Calculated properties

Crystal	Space group	Case	Method	Remark	Result
chalcopyrite magnesium silicon diphosphide	#122	-	the RPA on formation and cohesion (on r²SCAN's orbitals)	-	formation energy E_f at the RPA level -0.54 eV per atom; E_coh (RPA) 3.67 eV per atom
CaPd2Si2	I4/mmm	-	DFT (r2SCAN)	-	average volume per atom 17.4 Å3/atom
Y3Cu2	#65	-	DFT (r2SCAN)	-	shear modulus μ 21 GPa; elastic modulus (E) 56 GPa
Bi3ScO6	R-3	-	G0W0 from r²SCAN	-	min. Eg^dir (G0W0, r2SCAN start) 3.88 eV; lowest direct bandgap relative to the fundamental bandgap (one-shot GW from r2SCAN) 0.16 eV
dilithium telluride	#194	(0001) surface plane	DFT (r2SCAN)	perhaps lowered by a distortion	surface energy σ 0.19 J/m2
V8Co	#148	(3-2-12) surface plane	DFT (r2SCAN)	-	surface energy σ 2.78 J/m2
larnite (calcium orthosilicate)	-	-	DFT (r2SCAN)	-	computed energy gap 5.64 eV
Co4GaGe3	#146	(10-11) surface plane	DFT (r2SCAN)	-	surface energy σ 1.41 J/m2